Calculated properties

Within r²SCAN, for the best-conducting or the mean polarisation, Sn2Cu2Pr (space group P4/nmm, #129) (remark: above a zero of ε1 at 1.56 eV that is too damped to count) is found to have an energy of the lowest plasmon for the best-conducting or the mean polarisation of 13.30 eV.

Within r²SCAN+rVV10, the (301) surface of BaIn4Se7 (space group Pmn21) is found to have a surface energy of 0.55 J/m2.

The (100) surface of Hg2CdTe2Se (space group Cmc21) was studied in DFT-r2SCAN, where its surface energy equals 0.12 J/m2.

double perovskite Ba2MnWO6 (space group Fm-3m) was studied in r²SCAN+U with independent particles and r²SCAN+U's gap, where its electronic permittivity by independent particles equals 4.91 and its absorption coefficient at 589 nm equals 0.00 per μm.